## amorphous InGaO_x (In/Ga = 1/5), O atom (neighbours Ga at 1.88 Å (which has 3 O), Ga at 1.92 Å (5 O), Ga at 1.93 Å (5 O); 2.91 Å from the defect) at an O vacancy with one H 2.8 Å away (charge -1; as H on metal; the missing O was bonded to 3 Ga; the metals nearest to the vacant site are Ga at 1.5 Å, Ga at 1.7 Å, Ga at 2.2 Å, Ga at 3.2 Å and Ga at 3.3 Å)
HSE06 on r2SCAN geometries results
remark: such values missed their lab check; a learned potential made the glass; metals trap two of the electrons, and in HSE06 such forms are almost never as stable as charge +1
quadrupole coupling C_Q of ¹⁷O: 5.44 MHz
field-gradient asymmetry η: 0.09

## amorphous In-Ga-Zn oxide (In:Ga:Zn = 1:4:1), O atom (bonded to 1 In and 2 Ga; 3.22 Å from the defect) at an O vacancy (charge 0; the missing O was bonded to 3 In and 1 Ga; nearest metals Ga at 1.6 Å, In at 1.8 Å, In at 2.6 Å, In at 2.7 Å and Ga at 3.2 Å)
LAK on r2SCAN geometries results
remark: such values missed their lab check; a learned potential made the glass
quadrupole coupling C_Q of ¹⁷O: 3.54 MHz

## amorphous phase of In-Ga-Zn-O with 2:3:1 cation stoichiometry, O atom (bonded to 3 In; 3.77 Å from the defect) at interstitial H (charge +1; as a hydroxyl; nearest metals Ga at 2.4 Å, Ga at 2.5 Å, Ga at 2.6 Å, In at 2.8 Å and Zn at 2.8 Å)
LAK on r2SCAN geometries results
remark: such values missed their lab check; a learned potential made the glass
quadrupole coupling C_Q of ¹⁷O: 4.04 MHz

## amorphous InGaO_x (In/Ga = 1/2), O atom (bonded to 1 In and 2 Ga; 3.93 Å from the defect) at an O vacancy holding one H (charge -1; as H on metal; the missing O was bonded to 3 Ga; nearest metals Ga at 1.6 Å, Ga at 2.1 Å, Ga at 2.9 Å, In at 3.1 Å and In at 3.4 Å)
DFT (r2SCAN) results
remark: such values missed their lab check; a learned potential made the glass; metals trap two of the electrons, and in HSE06 such forms are almost never as stable as charge +1; includes a lasting rearrangement of the glass
quadrupole coupling C_Q of ¹⁷O: 4.89 MHz
field-gradient asymmetry η: 0.19

## amorphous InZnO_x (In/Zn = 5/1), O atom (bonded to 4 In at 2.13 to 2.41 Å), undefected host, quenched structure no. 4
DFT (r2SCAN) results
remark: such values missed their lab check; a learned potential made the glass
quadrupole coupling C_Q of ¹⁷O: -3.35 MHz
field-gradient asymmetry η: 0.17

## amorphous phase of In-Ga-Zn-O with 3:2:1 cation stoichiometry, O atom (bonded to 3 In; 3.67 Å from the defect) at an O vacancy (charge +2; the missing O was bonded to 4 In; nearest metals In at 2.3 Å, In at 2.4 Å, In at 2.6 Å, In at 2.7 Å and Ga at 3.3 Å)
DFT (r2SCAN) results
remark: such values missed their lab check; a learned potential made the glass; the structure isn't a minimum in HSE06
quadrupole coupling C_Q of ¹⁷O: 5.51 MHz
field-gradient asymmetry η: 0.22

## amorphous InZnO_x (In/Zn = 1/1), O atom (bonded to 4 In; 2.93 Å from the defect) at interstitial H (charge -1; as a hydroxyl; nearest metals In at 2.6 Å, Zn at 2.6 Å, In at 2.6 Å, In at 2.9 Å and Zn at 2.9 Å)
DFT (r2SCAN) results
remark: such values missed their lab check; a learned potential made the glass; metals trap two of the electrons, and in HSE06 such forms are almost never as stable as charge +1; includes a lasting rearrangement of the glass
quadrupole coupling C_Q of ¹⁷O: 1.84 MHz
field-gradient asymmetry η: 0.61

## amorphous Ga-Zn oxide (Ga:Zn = 1:1), O atom (bonded to 2 Ga and 1 Zn; 3.59 Å from the defect) at interstitial H (charge +1; as a hydroxyl; nearest metals Ga at 2.4 Å, Ga at 2.5 Å, Ga at 2.6 Å, Zn at 2.9 Å and Zn at 3.1 Å)
HSE06 on r2SCAN geometries results
remark: such values missed their lab check; a learned potential made the glass; includes a lasting rearrangement of the glass
quadrupole coupling C_Q of ¹⁷O: 5.27 MHz

## amorphous InGaO_x (In/Ga = 2/1), O atom (bonded to 3 In and 1 Ga; 3.13 Å from the defect) at an O vacancy holding one H (charge +1; as H on metal; the missing O was bonded to 1 In and 2 Ga; nearest metals Ga at 1.9 Å, Ga at 2.5 Å, In at 2.6 Å, In at 2.9 Å and Ga at 3.6 Å)
DFT (r2SCAN) results
remark: such values missed their lab check; a learned potential made the glass
quadrupole coupling C_Q of ¹⁷O: -1.75 MHz
field-gradient asymmetry η: 0.78

## amorphous In-Ga-Zn oxide (In:Ga:Zn = 3:1:1), O atom (bonded to 4 In; 3.25 Å from the defect) at an O vacancy holding one H (charge +1; as H on metal; the missing O was bonded to 4 In; nearest metals In at 2.1 Å, In at 2.2 Å, In at 2.6 Å, In at 2.6 Å and In at 3.7 Å)
DFT (r2SCAN) results
remark: such values missed their lab check; a learned potential made the glass
quadrupole coupling C_Q of ¹⁷O: 1.88 MHz
field-gradient asymmetry η: 0.81

## amorphous InZnO_x (In/Zn = 2/1), O atom (bonded to 2 In and 2 Zn at 2.01 to 2.42 Å), undefected host, quenched structure no. 7
HSE06 on r2SCAN geometries results
remark: such values missed their lab check; a learned potential made the glass
quadrupole coupling C_Q of ¹⁷O: -4.70 MHz

## amorphous In-Ga-Zn oxide (In:Ga:Zn = 1:1:2), O atom (bonded to 1 In, 1 Ga and 1 Zn; 3.08 Å from the defect) at interstitial H (charge -1; as a hydroxyl; nearest metals Zn at 2.4 Å, Zn at 2.4 Å, Zn at 2.5 Å, Zn at 2.8 Å and In at 2.9 Å)
HSE06 on r2SCAN geometries results
remark: such values missed their lab check; a learned potential made the glass; it may ionize in a larger cell; metals trap two of the electrons, and in HSE06 such forms are almost never as stable as charge +1; includes a lasting rearrangement of the glass
quadrupole coupling C_Q of ¹⁷O: 5.25 MHz

## amorphous phase of In-Ga-Zn-O with 10:1:1 cation stoichiometry, O atom (bonded to 3 In; 3.10 Å from the defect) at an O vacancy holding one H (charge -1; as H on metal; the missing O was bonded to 4 In; nearest metals In at 2.0 Å, In at 2.5 Å, In at 2.5 Å, Ga at 2.7 Å and In at 3.2 Å)
DFT (r2SCAN) results
remark: such values missed their lab check; a learned potential made the glass; it may ionize in a larger cell; metals trap two of the electrons, and in HSE06 such forms are almost never as stable as charge +1; includes a lasting rearrangement of the glass
quadrupole coupling C_Q of ¹⁷O: 3.60 MHz
field-gradient asymmetry η: 0.80

## amorphous phase of In-Ga-Zn-O with 1:3:6 cation stoichiometry, O atom (neighbours Ga at 1.88 Å (which has 4 O), Zn at 2.06 Å (4 O), Zn at 2.09 Å (4 O), In at 2.17 Å (5 O); 2.38 Å from the defect) at an O vacancy (charge +2; the missing O was bonded to 1 Ga and 3 Zn; nearest metals Zn at 2.2 Å, Ga at 2.3 Å, Zn at 2.5 Å, Zn at 2.6 Å and Ga at 3.1 Å)
LAK on r2SCAN geometries results
remark: such values missed their lab check; a learned potential made the glass; includes a lasting rearrangement of the glass
quadrupole coupling C_Q of ¹⁷O: -2.16 MHz
field-gradient asymmetry η: 0.66

## amorphous phase of In-Ga-Zn-O with 1:3:2 cation stoichiometry, O atom (bonded to 1 In and 2 Ga at 1.83 to 2.12 Å), undefected host, quenched structure no. 8
DFT (r2SCAN) results
remark: such values missed their lab check; a learned potential made the glass
quadrupole coupling C_Q of ¹⁷O: 4.93 MHz
field-gradient asymmetry η: 0.31

## amorphous GaZnO_x (Ga/Zn = 5/1), O atom (bonded to 3 Ga; 3.87 Å from the defect) at interstitial H (charge +1; as a hydroxyl; nearest metals Ga at 2.3 Å, Ga at 2.4 Å, Ga at 2.6 Å, Zn at 2.6 Å and Ga at 3.1 Å)
HSE06 on r2SCAN geometries results
remark: such values missed their lab check; a learned potential made the glass
quadrupole coupling C_Q of ¹⁷O: 5.51 MHz